First-principles data

At the r²SCAN ΔSCF on r²SCAN+rVV10 geometries level, a C atom (bonded to 3 H and N; one of 6 alike) of intact adsorbed Ga(NMe2)3 on hydroxylated α-Al2O3(0001), with 15.3 bridging OH per nm² (coverage 0.73 per nm²) (remark: not checked against measurements) shows a core-level C 1s binding-energy shift (relative to C bonded to 3 H and N in gaseous Ga(NMe2)3) of -1.26 eV, an initial-state part of the C 1s shift (relative to C bonded to 3 H and N in gaseous Ga(NMe2)3) of -0.42 eV and a final-state (screening) part of the C 1s shift (relative to C bonded to 3 H and N in gaseous Ga(NMe2)3) of -0.84 eV.